Simulation summary

crystal  symmetry  case  method  result
In$_{2}$GaN$_{2}$As  P3m1, trigonal  under uniaxial strain of +2% in the [0001] direction, other dimensions fixed  GGA-PBE  energy relative to the unstrained structure 3.665 meV per atom; axial stress under uniaxial loading (tensile positive) 3.277 GPa
ordered Ge$_{0.5}$Si$_{0.5}$O$_{2}$  I4$_{1}$md, tetragonal  (001) biaxial strain, ε = -1%  CHGNet 0.3.0 (machine-learned potential)  energy relative to the unstrained structure 2.178 meV per atom; mean in-plane stress σ$_{∥}$ (positive = tensile) -4.027 GPa